VNiAs (space group Pnma, orthorhombic) | DFT (r2SCAN) | C*: 1 | lightness L*: 76 | CIELAB a*: 0.00 | CIE 1976 colour parameter b*: 1 | plasma energy (minimum over polarisation directions): 0.60 eV | intermediate principal plasma energy normalized to the largest: 0.88
Mg3NbN3F (space group R3m, rhombohedral) | DFT (r2SCAN) | C*: 9 | lightness L*: 51 | CIELAB a*: -4 | CIE 1976 colour parameter b*: -9 | fraction of incident solar radiation absorbed by a flat surface: 77 % | light transmittance τv of a layer of thickness 10 nm under daylight illumination: 82 %
Sc20Zr7N26 (space group R-3m, rhombohedral) | DFT (r2SCAN) | C*: 32 | lightness L*: 43 | CIELAB a*: 29 | CIE 1976 colour parameter b*: -13 | plasma energy (minimum over polarisation directions): 2.61 eV | intermediate principal plasma energy normalized to the largest: 1
MnPtGa (space group F-43m, cubic) | DFT (r2SCAN) | C*: 5 | lightness L*: 75 | CIELAB a*: 4 | CIE 1976 colour parameter b*: -3 | plasma energy (minimum over polarisation directions): 2.15 eV | intermediate principal plasma energy normalized to the largest: 1
Ba2VMoO6 (space group Fm-3m, cubic) | DFT (r2SCAN) | C*: 43 | lightness L*: 30 | CIELAB a*: 40 | CIE 1976 colour parameter b*: -17 | fraction of incident solar radiation absorbed by a flat surface: 53 % | light transmittance τv of a layer of thickness 200 nm under daylight illumination: 80 %